First-principles data

At the r2SCAN level, I-doped InGaZnO$_{4}$ (R3m, 2.78% of O sites substituted, 1.4×10²¹ cm⁻³) (crystal with Ga and Zn in separate layers, periodic array of neutral dopants, site beside 1 Ga and 3 Zn, at the undoped r2SCAN lattice, no spin-orbit coupling) (remark: not checked against measurements; the valence band edge is ill-defined) shows a mean energy of the I p level in the valence band above the valence band edge of -0.07 eV, a bottom of the I p level in the valence band (above the valence band edge) of -0.18 eV, an upper edge of the I p band in the valence band, relative to the VBM of 0.04 eV, a fractional occupation of the I p level in the VB of 100 % and a share on I of the I p level in the valence band of 28 %.